DFT results

At the HSE06 level, carbon on the oxygen site (CO) in baddeleyite (ZrO₂) (charge +2, spin 1, on the O site with 3 Zr at a mean 2.09 Å, about C1 symmetry, nucleus: Zr with 6 O at 2.09 to 2.26 Å and 1 C at 2.37 Å, 2.37 Å from the atom with the most spin) (remark: this charge is never the stable one; the ground state is unsure; the isotropic part is numerically unsure by about 3 MHz; the isotropic part lacks core polarization) shows a principal ⁹¹Zr hyperfine value (smallest in size) of -30.3 MHz, a principal ⁹¹Zr hyperfine value (middle in size) of -31.4 MHz and a principal ⁹¹Zr hyperfine value (largest in size) of -50.2 MHz.
At the HSE06 level, the hydrogen-carbon pair (Hᵢ–C_O) in hafnium zirconium oxide HfZrO₄ [Pc] (polar orthorhombic phase, Hf and Zr in alternate (001) planes, charge 0, spin 1/2, on the O site with 2 Hf and 1 Zr at a mean 2.11 Å, about C1 symmetry, nucleus: Zr with 6 O at 2.05 to 2.29 Å and 1 C at 2.30 Å, 2.3 Å from the atom with the most spin) (remark: this charge is never the stable one; the isotropic part is numerically unsure by about 3 MHz; the isotropic part lacks core polarization) shows a principal ⁹¹Zr hyperfine value (smallest in size) of -50.2 MHz, a principal ⁹¹Zr hyperfine value (middle in size) of -50.8 MHz and a principal ⁹¹Zr hyperfine value (largest in size) of -79.3 MHz.